First-principles data

## monoclinic Ag8In3 [No. 12], (110) surface, film thickness 11.2 Å
DFT-LDA results
theoretical energy gap: 0.00 eV

## MnFe5Al6 [Cmmm]
DFT (PBEsol) results
a-axis lattice constant: 4.027 Å
b: 12.11 Å
unit-cell edge length c: 5.751 Å
theoretical density: 5.873 g/cm^3
average distance from each atom to its closest neighbor: 2.445 Å
shortest interatomic distance d_min: 2.431 Å

## orthorhombic InGaNSb [No. 31], Si_N center, substituted fraction x = 1/8
HSE06 hybrid DFT results
remark: doubtful: it includes the strain energy of another functional's geometry
substitution energy: -0.22 eV

## orthorhombic RbH2OF [No. 62]
PET-OMat-S (machine-learned potential) results
average volume per atom: 14.7 A^3/atom

## monoclinic V2Mo2C3 [No. 12], (001) surface, film thickness 10.2 Å
r2SCAN meta-GGA results
surface energy: 2.38 J m⁻²

## tetragonal MnAu3 [No. 139], (100) surface, film thickness 6.0 Å
r2SCAN meta-GGA results
remark: doubtful
spin polarization near the Fermi level: -14.39 %

## CdSnZn2Te4 [C2/m], (100) surface, 6.8 Å film
r2SCAN meta-GGA results
vacuum work function: 4.72 eV

## tetragonal Fe4CoAl [No. 123], (110) surface, film thickness 7.9 Å
r2SCAN meta-GGA results
surface energy: 2.22 J m⁻²

## Nb5S4 [I4/m], (101) surface, 12.5 Å film
DFT (PBEsol) results
near-Fermi-level density of states (DOS, window half-width ≈ 0.2 eV): 0.595 states/eV per atom

## tetragonal Pb5SSe3Te [No. 107], V_Pb^0 center (next to 1 S and 5 Se), 30 atoms per supercell
DFT-LDA results
theoretical widest DOS gap near the Fermi level EF: 0.415 eV
theoretical energy of the lowest unoccupied state relative to the highest occupied state: 0.000 eV

## tetragonal BaLa2Zn3 [No. 123], (110) surface, film thickness 10.7 Å
r2SCAN meta-GGA results
vacuum work function: 2.74 eV

## monoclinic Pb4Sn3S4Se3 [No. 8], Cl_S center (site 3 of 4), substituted fraction x = 1/12
DFT-LDA results
remark: doubtful: it includes the strain energy of another functional's geometry
substitution energy: -0.25 eV